Formula	Symmetry	System	Method	Result
Er₂MgGe₂	P4/mbm, No. 127	-	HSE	undoped thermopower S at 300 K with relaxation time inversely proportional to the DOS 4 μV K⁻¹; undoped thermopower S at 600 K with relaxation time inversely proportional to the DOS 5 μV K⁻¹; undoped thermopower S at 900 K with relaxation time inversely proportional to the DOS 5 μV K⁻¹
MgO	P63mc	at 300 K	r²SCAN	upper cut-off frequency enclosing 50% of the integrated spectral thermal conductivity κ(ω) 182 cm-1; upper cut-off frequency enclosing 90% of the integrated spectral thermal conductivity κ(ω) 353 cm-1
PtSn4	Ccce	-	r²SCAN	phonon free energy Fph(50 K) 18 meV per atom; phonon free energy Fph(100 K) 11 meV per atom; phonon free energy Fph(200 K) -18 meV per atom; phonon free energy Fph(298 K) -59 meV per atom; phonon free energy Fph(600 K) -228 meV per atom; phonon free energy Fph(1000 K) -513 meV per atom
Li₂SrSnS₄	I-42m, No. 121	at 600 K	r²SCAN	upper cut-off frequency enclosing 50% of the integrated spectral thermal conductivity κ(ω) 57 cm-1; upper cut-off frequency enclosing 90% of the integrated spectral thermal conductivity κ(ω) 162 cm-1